triclinic Hg₄SSeTe₆Zn₄ (space group #1) by DFT (PBEsol) -> mixing enthalpy with respect to Cm Hg₂Zn₂STe₃ and Cm Hg₂Zn₂SeTe₃ -0.021 meV/atom